Calculated properties

LiNbO2 [P63/mmc], +2% uniaxial strain along [11-20] by r2SCAN meta-GGA -> mean transverse strain -0.375 %
MgCuO2 [Cmme], +1.5% uniaxial strain along [010] by r2SCAN meta-GGA -> mean transverse strain -0.599 %